Simulation summary

## CaHfAu10 [P6/mmm, hexagonal]
DFT-PBEsol results
ρ: 15.56 g/cm3
nearest-neighbor distance averaged over all atoms: 2.793 Å
cell length a: 5.361 Å
lattice constant c: 9.384 Å
average Au-site bond length (first coordination sphere): 2.849 Å

## InGa6AlN8 [Cm]
PBEsol+D3(BJ) results
conduction-band effective mass: 0.17 m_e

## LiHTa2O6 [R3], at 20 GPa
DFT-PBEsol results
calculated energy gap: 3.3 eV

## GeSb2S4 [I-4m2, tetragonal]
PET-OMat-S (machine-learned potential) results
volume per atom: 23 Å3/atom

## LuAgSb4O12 [P-1, triclinic]
DFT-PBEsol results
volume per atom: 14 Å3/atom

## CuInTe2 [C2/m, monoclinic]
optB88-vdW results
calculated energy gap: 0.0 eV
measured: CuInTe2 (chalcopyrite, I-42d): band gap = 0.96 eV (300 K)

## Au9Ag2NiIn3 [P3m1, trigonal]
MACE-MPA-0 (machine-learned potential) results
lowest q = 0 optical phonon frequency ν_opt (minus sign if imaginary): 15.48 cm^-1

## AuPd4 [R-3m], on the lattice of AuAg4
DFT-PBE results
near-Fermi-level density of states (DOS, window half-width ≈ 0.2 eV): 1.949 states/eV per atom

## Ga2SeTe2, sheet, on the lattice of Sb2SeTe2
DFT-PBEsol results
nearest-neighbor distance averaged over all atoms: 2.757 Å
thickness between the outermost atoms: 6.112 Å
mean bond length between the Ga site and its 6 nearest neighbours: 2.859 Å

## NiFe [P4mm, tetragonal], -0.5% (001) biaxial strain
EAM (force field) results
strain energy: 0.231 meV atom⁻¹
average in-plane normal stress (+ tensile, − compressive): -0.726 GPa

## InGa2BN4 [P3m1]
mBJ results
calculated energy gap: 1.8 eV

## NaSrV2F11 [I4/m, tetragonal]
DFT-r2SCAN results
calculated k-mesh bandgap (can be wider than the actual bandgap, values under 0.1 eV given as 0): 0.91 eV